DFT results

paraelectric ISSb [Pnma, No. 62] / LDA (remark: doubtful) / hole mass (harmonic mean over directions) 0.635 m_e
MgZnAl₄O₈ (magnesium zinc aluminum oxide) [Cm, No. 8], -0.75% biaxial strain in the (001) plane / SevenNet-l3i5 (machine-learned potential) / volume 10 Å³ per atom
NaMgGaO3 [C2/c] / MACE-MPA-0 (machine-learned potential) / formation energy -2.0 eV per atom
CaF2-type CoSi₂, at 6 GPa / PET-OMat-S (machine-learned potential) / lowest optical phonon at the zone centre (negative if imaginary) 333.6 cm⁻¹